First-principles data

* MgCuO2 in Amm2: PBEsol volume 10.8 Å³/atom
* rhombohedral MgZnO₂ in R3m: PET-OMAD-S (machine-learned potential) volume 11.9 Å³/atom
* rhombohedral MgZnTe₂ in R3m: PET-OMat-S (machine-learned potential) volume 32.0 Å³/atom
* monoclinic KLiTa₂O₆ in C2: SevenNet-l3i5 (machine-learned potential) volume 14.3 Å³/atom
* BaCaZr2O6 in Imm2: MACE-MPA-0 (machine-learned potential) volume 14.5 Å³/atom
* cubic Ga₄SbP₃ in P4̄3m: GFN1-xTB (tight binding) volume 23.9 Å³/atom
* trigonal InGa₂AsSb₂ in P3m1: SevenNet-0 (machine-learned potential) volume 29.9 Å³/atom
* hexagonal Zr₃HfCr₂N₆ in P6̄2m: PBEsol volume 10.5 Å³/atom